Simulation summary

Task: estimate the DFT (LDA) result for monoclinic (P21/c) Hf0.5Zr0.5O2 with Sc on 6.25% of cation sites and F on 3.12% of anion sites (fully relaxed, single Hf15Zr15Sc2O62F2 SQS) (remark: not checked against measurements).
Answer: mean optical dielectric constant 5.05

Task: estimate the DFT (r2SCAN) result for tetragonal P42/nmc ZrO2 with Sc and Ta substituting 12.5% and 12.5% of the cations, respectively (fully relaxed, single Zr24Sc4Ta4O64 SQS) (remark: not checked against measurements; the tetragonal cell is distorted, and is tetragonal only on average).
Answer: mean optical dielectric constant 5.02

Task: estimate the r²SCAN+rVV10 result for polar orthorhombic (Pca21) Hf0.5Zr0.5O2 with Ca on 6.25% of the cation sites and compensating vacancies on 3.12% of the O sites (stress-free, one quasi-random Hf15Zr15Ca2O62 cell) (remark: not checked against measurements).
Answer: mean optical dielectric constant 4.76

Task: estimate the hybrid DFT (HSE06) result for polar o-Hf0.5Zr0.5O2 co-doped on the cation sublattice with Mg (3.12%) and W (3.12%) (fully relaxed, single Hf15Zr15MgWO64 SQS) (remark: not checked against measurements).
Answer: mean optical dielectric constant 4.57

Task: estimate the r²SCAN+rVV10 result for polar o-HfO2 co-doped on the cation sublattice with Gd (3.12%) and Ta (3.12%) (fully relaxed, single Hf30GdTaO64 SQS) (remark: not checked against measurements).
Answer: mean optical dielectric constant 4.75

Q: What does DFT (PBEsol) give for tetragonal HfO2 (P42/nmc) doped with nitrogen on 3.12% of the anion sites, charge-balanced by oxygen vacancies on 1.56% of the O sites (lattice-matched to the (111) plane of the polar phase at 0% biaxial strain, in its own lowest-energy orientation, Hf32O61N2 supercell) (remark: not checked against measurements; the tetragonal cell is distorted, and is tetragonal only on average)?
A: The mean optical dielectric constant is 5.24.

Task: estimate the r²SCAN+rVV10 result for P42/nmc-phase Hf0.5Zr0.5O2 (tetragonal) (film constrained in plane to the (011) net of the polar phase, biaxially strained by -3%, own lowest-energy orientation, alloy modeled by one Hf16Zr16O64 SQS) (remark: not checked against measurements; the tetragonal cell is distorted, and is tetragonal only on average).
Answer: mean optical dielectric constant 4.68

Task: estimate the hybrid DFT (HSE06) result for HfO2:(La,F) in the polar Pca2₁ phase, 6.25% cation-site La and 3.12% anion-site F (fully relaxed, single Hf30La2O62F2 SQS) (remark: not checked against measurements).
Answer: mean optical dielectric constant 4.34

Q: What does DFT (LDA) give for Sc-doped, O-deficient tetragonal ZrO2 (P42/nmc) with Sc on 6.25% of cation sites and compensating vacancies on 1.56% of O sites (film constrained in plane to the (111) net of the polar phase, biaxially strained by +1%, own lowest-energy orientation, alloy modeled by one Zr30Sc2O63 SQS) (remark: not checked against measurements)?
A: The mean optical dielectric constant is 5.51.

Task: estimate the DFT (LDA) result for HfO2 (polar orthorhombic Pca2₁) doped with Nd on 6.25% of the cation sublattice and charge-balanced by vacancies on 1.56% of O sites (fully relaxed, single Hf30Nd2O63 SQS) (remark: not checked against measurements).
Answer: mean optical dielectric constant 5.12

Q: What does r²SCAN+rVV10 give for Sc-doped, O-deficient tetragonal HfO2 (P42/nmc) with Sc on 6.25% of cation sites and compensating vacancies on 1.56% of O sites (film constrained in plane to the (111) net of the polar phase, biaxially strained by -2%, own lowest-energy orientation, alloy modeled by one Hf30Sc2O63 SQS) (remark: not checked against measurements; the tetragonal cell is distorted, and is tetragonal only on average)?
A: The mean optical dielectric constant is 4.69.

Q: What does r²SCAN+rVV10 give for tetragonal (P42/nmc) HfO2 with Y on 6.25% of the cation sites, Sc on 6.25% of the cation sites and compensating vacancies on 3.12% of the O sites (stress-free, one quasi-random Hf28Y2Sc2O62 cell) (remark: not checked against measurements; the tetragonal cell is distorted, and is tetragonal only on average)?
A: The mean optical dielectric constant is 4.65.